Calculated properties

LAK on r2SCAN geometries gives an O atom (bonded to 1 Ga and 3 Zn; 3.80 Å from the defect) at an O vacancy (charge +2; the missing O was bonded to 1 Ga and 2 Zn; nearest metals Zn at 2.2 Å, Zn at 2.3 Å, Ga at 2.7 Å, Ga at 3.1 Å and Zn at 3.3 Å) in gallium zinc oxide (amorphous, 1 Ga per 5 Zn) (remark: such values missed their lab check; a learned potential made the glass; includes a lasting rearrangement of the glass) a ¹⁷O quadrupole coupling constant (C_Q) of 2.32 MHz.

HSE06 on r2SCAN geometries gives an O atom (bonded to 2 Ga and 1 Zn; to 2 Ga without the defect; 3.13 Å from the defect) at interstitial H (charge -1; as H on metal; nearest metals Zn at 1.7 Å, Ga at 1.7 Å, Ga at 3.2 Å, Ga at 3.3 Å and Ga at 3.4 Å) in gallium zinc oxide (amorphous, 2 Ga per 1 Zn) (remark: such values missed their lab check; a learned potential made the glass; usually not the lowest form at this charge; includes a lasting rearrangement of the glass) a ¹⁷O quadrupole coupling constant (C_Q) of 5.41 MHz.

DFT-r2SCAN predicts that an O atom (bonded to 1 In and 2 Ga; 3.62 Å from the defect) at interstitial H (charge -1; as a hydroxyl; nearest metals Ga at 2.4 Å, Ga at 2.6 Å, Ga at 2.7 Å, Ga at 2.7 Å and Ga at 2.8 Å) in indium gallium oxide (amorphous, 1 In per 5 Ga) (remark: such values missed their lab check; a learned potential made the glass; metals trap two of the electrons, and in HSE06 such forms are almost never as stable as charge +1) has a ¹⁷O quadrupole coupling constant (C_Q) of 6.43 MHz and an EFG tensor asymmetry of 0.41.

DFT-r2SCAN predicts that an O atom (bonded to 2 In, 1 Ga and 1 Zn; 3.26 Å from the defect) at an O vacancy holding two H (charge +2; as one H on metal and a hydroxyl; the missing O was bonded to 3 In and 1 Ga; nearest metals Ga at 1.8 Å, In at 2.2 Å, In at 2.5 Å, In at 2.8 Å and In at 3.6 Å) in amorphous In-Ga-Zn oxide (In:Ga:Zn = 10:1:1) (remark: such values missed their lab check; a learned potential made the glass; includes a lasting rearrangement of the glass) has a ¹⁷O quadrupole coupling constant (C_Q) of 2.59 MHz and an EFG tensor asymmetry of 0.74.

LAK on r2SCAN geometries predicts that an O atom (bonded to 2 In and 2 Ga; to 1 In and 2 Ga without the defect; 3.95 Å from the defect) at an O vacancy (charge 0; the missing O was bonded to 2 In, 1 Ga and 1 Zn; nearest metals Zn at 1.4 Å, In at 1.8 Å, In at 2.3 Å, Ga at 2.7 Å and Ga at 3.8 Å) in a-InGaZnO (In:Ga:Zn = 2:3:1) (remark: such values missed their lab check; a learned potential made the glass) has a ¹⁷O quadrupole coupling constant (C_Q) of 3.14 MHz.

LAK on r2SCAN geometries gives an O atom (bonded to 2 In, 1 Ga and 1 Zn; 2.78 Å from the defect) at an O vacancy (charge +2; the missing O was bonded to 3 In and 1 Ga; nearest metals In at 2.4 Å, In at 2.5 Å, In at 2.5 Å, Ga at 2.5 Å and Ga at 3.2 Å) in a-InGaZnO (In:Ga:Zn = 1:4:1) (remark: such values missed their lab check; a learned potential made the glass; includes a lasting rearrangement of the glass) a ¹⁷O quadrupole coupling constant (C_Q) of 1.89 MHz.

DFT-r2SCAN predicts that an O atom (bonded to 1 Ga and 2 Zn; 3.84 Å from the defect) at interstitial H (charge -1; as H on metal; nearest metals Zn at 1.6 Å, Ga at 1.8 Å, Zn at 2.4 Å, Ga at 3.0 Å and Zn at 3.1 Å) in amorphous Ga-Zn oxide (Ga:Zn = 1:1) (remark: such values missed their lab check; a learned potential made the glass; usually not the lowest form at this charge; the sign means little, as η is near 1) has a ¹⁷O quadrupole coupling constant (C_Q) of 3.64 MHz and an EFG tensor asymmetry of 0.99.

DFT-r2SCAN gives an O atom (bonded to 1 Ga and 3 Zn; 3.16 Å from the defect) at an O vacancy with one H 2.4 Å away (charge -1; as H on metal; the missing O was bonded to 1 Ga and 2 Zn; the metals nearest to the vacant site are Zn at 1.5 Å, Ga at 1.6 Å, Zn at 1.6 Å, Zn at 3.5 Å and Ga at 3.6 Å) in InGaZnO₄ (amorphous, low density, 5.24 g/cm³) (remark: such values missed their lab check; a learned potential made the glass; metals trap two of the electrons, and in HSE06 such forms are almost never as stable as charge +1) a ¹⁷O quadrupole coupling constant (C_Q) of -1.94 MHz and an EFG tensor asymmetry of 0.75.

r2SCAN with semicore states gives an O atom (bonded to 2 In and 3 Zn at 2.00 to 2.49 Å) in indium zinc oxide (amorphous, 1 In per 2 Zn) (defect-free, melt-quenched sample 3) (remark: such values missed their lab check; a learned potential made the glass) a ¹⁷O quadrupole coupling constant (C_Q) of 3.16 MHz.

HSE06 on r2SCAN geometries gives an O atom (bonded to 2 In and 1 Ga; 2.80 Å from the defect) at an O vacancy holding one H (charge +1; as H on metal; the missing O was bonded to 1 In, 1 Ga and 1 Zn; nearest metals Ga at 1.9 Å, Zn at 2.2 Å, Zn at 2.7 Å, In at 3.0 Å and Ga at 3.7 Å) in a-InGaZnO (In:Ga:Zn = 2:1:2) (remark: such values missed their lab check; a learned potential made the glass) a ¹⁷O quadrupole coupling constant (C_Q) of 5.93 MHz.

DFT-r2SCAN gives an O atom (bonded to 2 In, 1 Ga and 1 Zn; to 3 In and 1 Zn without the defect; 3.38 Å from the defect) at interstitial H (charge +1; as a hydroxyl; nearest metals Ga at 2.5 Å, In at 2.6 Å, Ga at 2.6 Å, In at 2.7 Å and In at 2.8 Å) in a-InGaZnO (In:Ga:Zn = 3:2:1) (remark: such values missed their lab check; a learned potential made the glass) a ¹⁷O quadrupole coupling constant (C_Q) of 1.56 MHz and an EFG tensor asymmetry of 0.37.

LAK on r2SCAN geometries predicts that an O atom (bonded to 2 In and 1 Ga; 3.09 Å from the defect) at an O vacancy (charge 0; the missing O was bonded to 2 In and 2 Zn; nearest metals Zn at 1.6 Å, Zn at 1.7 Å, In at 2.0 Å, In at 2.3 Å and Ga at 3.3 Å) in amorphous In-Ga-Zn oxide (In:Ga:Zn = 5:1:3) (remark: such values missed their lab check; a learned potential made the glass; the structure isn't a minimum in HSE06) has a ¹⁷O quadrupole coupling constant (C_Q) of 2.60 MHz.

HSE06 on r2SCAN geometries gives an O atom (bonded to 4 In; 3.53 Å from the defect) at interstitial H (charge -1; as a hydroxyl; nearest metals Ga at 2.4 Å, Ga at 2.5 Å, Ga at 2.6 Å, Ga at 2.6 Å and In at 2.8 Å) in indium gallium oxide (amorphous, 1 In per 2 Ga) (remark: such values missed their lab check; a learned potential made the glass; metals trap two of the electrons, and in HSE06 such forms are almost never as stable as charge +1; includes a lasting rearrangement of the glass) a ¹⁷O quadrupole coupling constant (C_Q) of 3.54 MHz.

DFT-r2SCAN predicts that an O atom (bonded to 4 In; 3.51 Å from the defect) at interstitial H (charge -1; as H on metal; nearest metals In at 2.1 Å, In at 2.2 Å, In at 2.4 Å, In at 2.5 Å and In at 3.2 Å) in In₂O₃ in the amorphous phase (remark: such values missed their lab check; a learned potential made the glass; usually not the lowest form at this charge; includes a lasting rearrangement of the glass) has a ¹⁷O quadrupole coupling constant (C_Q) of -1.81 MHz and an EFG tensor asymmetry of 0.82.

HSE06 on r2SCAN geometries predicts that an O atom (bonded to 3 Ga; 3.94 Å from the defect) at an O vacancy with one H 2.9 Å away (charge -1; as H on metal; the missing O was bonded to 3 Ga; the metals nearest to the vacant site are Ga at 1.5 Å, Ga at 1.6 Å, Ga at 2.1 Å, Ga at 3.1 Å and Ga at 3.5 Å) in amorphous Ga-Zn oxide (Ga:Zn = 5:1) (remark: such values missed their lab check; a learned potential made the glass; metals trap two of the electrons) has a ¹⁷O quadrupole coupling constant (C_Q) of 6.00 MHz.

LAK on r2SCAN geometries gives an O atom (bonded to 1 Ga and 3 Zn; 3.33 Å from the defect) at an O vacancy holding one H (charge +1; as H on metal; the missing O was bonded to 1 Ga and 3 Zn; nearest metals Ga at 1.8 Å, Zn at 2.0 Å, Zn at 2.3 Å, Zn at 2.8 Å and Ga at 3.4 Å) in a-InGaZnO (In:Ga:Zn = 1:3:6) (remark: such values missed their lab check; a learned potential made the glass) a ¹⁷O quadrupole coupling constant (C_Q) of -2.09 MHz.